When Zn2SnO4 (P4122) with Hf on 12.5% of the Zn sites (3.1×10²¹ cm⁻³) (periodic array of neutral dopants, site beside 6 O, at the undoped r2SCAN lattice, site symmetry 1) is calculated with r2SCAN (remark: not checked against measurements; another form is close in energy, and other methods may prefer it), the mean Hf nearest-neighbour bond length is 2.094 Å, the distance from Hf to its closest neighboring atom is 1.974 Å, the length of the longest bond between hafnium and its nearest neighbours is 2.240 Å, the displacement Δr of Hf relative to the host lattice site is 0.08 Å, the mean NN distance dNN of the replaced atom (undoped host) is 2.123 Å and the ⟨Δa/a⟩ expected on full cell relaxation is 1.388 %.